First-principles data

Compound & Case & Method & Remark & Result \\
\hline
bare Mo(110) & reaction [C2H5O]* + Ru(tmm)(CO)3 → [C2H5O]Ru(tmm)(CO)2* + CO (Ru(tmm)(CO)3 = tricarbonyl(trimethylenemethane)ruthenium) at a full inhibitor layer of ethanol (bound by EtOH → C2H5O* + ½ H2; 5.9 per nm²), less one molecule per cell,, 1.54 nm² cell & rev-vdW-DF2//r2SCAN+rVV10 & not checked against measurements; the reference layer relaxed to a lower form & energy of the separated products relative to the separated reactants -0.25 eV \\
reaction CN* → C* + N* on Si-terminated hexagonal MoSi2(10-11) & - & r2SCAN+rVV10//rev-vdW-DF2 & not checked against measurements; the surface itself rearranges & ΔE of reaction with adsorbates at infinite separation 0.04 eV \\
CF$_2$C(O)CHC(CF$_3$)O(ads) → CF$_3$C(O)CHC(CF)O(ads) + F(ads) on the Ru(0001) surface & - & rev-vdW-DF2 & not checked against measurements & ΔE of reaction with adsorbates at infinite separation -0.53 eV \\
methylated amorphous SiO$_2$ with 2.8 Si-CH$_3$/nm² and 1.4 OH/nm² (model of SiOCH) & reaction EtSH → SEt* + H* (by S-H scission, opening one of the surface's Si-O bonds; EtSH = ethanethiol), 1.45 nm² cell & ωB97M-V//r2SCAN+rVV10 & not checked against measurements; one patch of a glass that a learned potential made; the slab may have a lower form & reaction energy with the products still adsorbed, referenced to the separated reactants -0.35 eV \\
CH$_3$N(C)CH$_2$ + O → CH$_3$N(C)CH + OH reaction with all species adsorbed on Ni(111) & - & optB88-vdW//rev-vdW-DF2 & not checked against measurements & ΔE of reaction with adsorbates at infinite separation 0.38 eV \\
SiCl$_2$CH$_2$CHCH$_2$* decomposition to CH$_2$CHCH$_2$* + SiCl$_2$* on an Si-terminated PtSi(011) slab with axes labelled so that b < a < c & - & rev-vdW-DF2 & not checked against measurements & ΔE of reaction with adsorbates at infinite separation 0.25 eV \\
amorphous Si3N4 with 4.3 NH2 and 4.3 NH per nm² & reaction N-H* + HfCl4 → N-HfCl3* + HCl (first ligand exchange), 1.16 nm² cell & RPBE//r2SCAN+rVV10 & not checked against measurements; its edge-sharing tetrahedra may be unusually reactive; one patch of a glass that a learned potential made & overall reaction energy, from separated reactants to separated products 0.61 eV; E$_{rxn}$ with the gaseous product still adsorbed, relative to the separated reactants 0.63 eV; desorption energy of the gaseous product -0.01 eV \\
reaction Cu(CH3N(CH3)CH2CH(CH2)O)(dmap)* → Cu(dmap)* + CH3N(CH3)CH2CH(CH2)O* on Al-terminated θ-CuAl2(001) & dmap: 1-dimethylamino-2-propoxide & optB88-vdW//rev-vdW-DF2 & this method puts whole depositions too far uphill; a bond is so stretched that an adsorbate may be little more than its pieces; the surface itself rearranges & ΔE of reaction with adsorbates at infinite separation -1.32 eV \\
SiHF$_2$* dissociation to SiF$_2$* + H* on the CoSi$_2$(110) surface exposing both Co and Si & - & RPBE//rev-vdW-DF2 & not checked against measurements & ΔE of reaction with adsorbates at infinite separation 0.10 eV \\
bare GaN(10-10) & etch step SF4(g) → F (on 1 Ga) + SF3 (on 1 Ga and 1 N) (SF4 breaking its S-F bond), 0.99 nm² cell & r2SCAN+rVV10 & not checked against measurements & reaction energy from separated reactants to product -2.33 eV \\
a-Al$_2$O$_3$ with a surface OH coverage of 7.2 per nm² & reaction [C6H5S]* + MoCl5 → Cl* + [C6H5S]MoCl4 at a full inhibitor layer of benzenethiol (bound by PhSH + OH* → C6H5S* + H2O; 2.7 per nm²), 1.11 nm² cell & rev-vdW-DF2//r2SCAN+rVV10 & not checked against measurements; in the adsorbed product the ligand only bridges to the surface; one patch of a glass that a learned potential made; the slab has a lower form & reaction energy with the products still adsorbed, referenced to the separated reactants -1.49 eV \\
CHCH$_2$CCCHCHC + O → CHCHCCCHCHC + OH reaction with all species adsorbed on Ir(211) & - & RPBE//rev-vdW-DF2 & not checked against measurements & ΔE of reaction with adsorbates at infinite separation -0.06 eV \\